Computed values

Crystal; Space group; Case; Theory; Result; measured
trigonal Ga2WN4; P3m1, no. 156; -; DFT (r2SCAN); "density 7.77 g/cm³; energy above competing phases 219 meV/atom; cohesive energy 5.04 eV/atom; states at Fermi level 0.15 per eV per atom"; -
V2O5; P21/m; no spin; r2SCAN+rVV10; "density 3.55 g/cm³; cohesive energy 5.92 eV/atom"; "V2O5 (Pmmn): cohesive energy = 5.6292 eV per atom (0 K); V2O5 (orthorhombic, Pmmn): density = 3.35 g/cm³"